Calculated properties

Nb2NiGe2 in C2/m by r2SCAN+rVV10 → density of states within about 0.2 eV of the Fermi level 0.267 states/eV per atom
cubic In$_{3}$Sn (111) surface in #221, 8.1 Å film by HISS (remark: doubtful) → density of states within about 0.2 eV of the Fermi level 0.321 states/eV per atom
tetragonal IrNbSr (100) surface in #129, 9.1 Å film by r2SCAN+D3(BJ) → density of states within about 0.2 eV of the Fermi level 1.104 states/eV per atom
trigonal C$_{3}$Nb$_{4}$V$_{2}$ in #157 by hybrid DFT (HSE06) → density of states within about 0.2 eV of the Fermi level 0.281 states/eV per atom
monoclinic Ir$_{2}$SnSr$_{2}$ (010) surface in #15, 9.1 Å film by hybrid DFT (HSE06) → density of states within about 0.2 eV of the Fermi level 0.379 states/eV per atom
AuAg3 in C2/m, (010) surface, 8.6 Å film by hybrid DFT (HSE06) → density of states within about 0.2 eV of the Fermi level 0.255 states/eV per atom
tetragonal IrW (110) surface in #123, 11.7 Å film by WC → density of states within about 0.2 eV of the Fermi level 0.725 states/eV per atom
orthorhombic Fe$_{3}$Ni$_{4}$ (110) surface in #71, 10.1 Å film by DFT (LDA) → density of states within about 0.2 eV of the Fermi level 0.983 states/eV per atom, spin polarisation near the Fermi level -65.37 %, largest spin moment on one atom 2.871 μB
HfPdSi in P21/m, (010) surface, 5.8 Å film by HSE12s → density of states within about 0.2 eV of the Fermi level 0.417 states/eV per atom
orthorhombic Ge$_{3}$MoPt$_{2}$ (010) surface in #26, 9.3 Å film by DFT-PBEsol → density of states within about 0.2 eV of the Fermi level 0.570 states/eV per atom
Sc6GeSe2S3 in C2/m, (010) surface, 16.8 Å film by DFT (LDA) → density of states within about 0.2 eV of the Fermi level 0.537 states/eV per atom
HfZrS2Te2 in C2/m, sheet, 2 layers by rVV10 → density of states within about 0.2 eV of the Fermi level 0.149 states/eV per atom